DFT results

trigonal ordered In₀.₂₅Ga₀.₇₅P (P3m1), (112̄0)-oriented surface, 7.9 Å thick film by DFT-PBE → E_vac − E_VBM 5.49 eV
monoclinic ordered Sc₀.₈Al₀.₂N (C2/m), (100)-oriented surface, 13.5 Å thick film by DFT-PBEsol → average nearest-neighbor distance 2.080 Å, vertical distance between the film's topmost and bottommost nuclei 12.18 Å, shortest nearest-neighbor distance 1.873 Å
monoclinic CGe₅Si₅Sn (Pm), In atom occupying a Si lattice site (site 1 of 5), site fraction 1/10 by DFT-PBE → N(E) within ~0.4 eV of E_F 0.121 states/eV per atom
RuCo3Al4 (P4/mmm), neutral Co-on-Al antisite (14-fold site), 32-atom cell by DFT-PBEsol (remark: doubtful) → total spin magnetic moment of the cell 2.334 μ_B, maximum site-projected spin moment 1.321 μ_B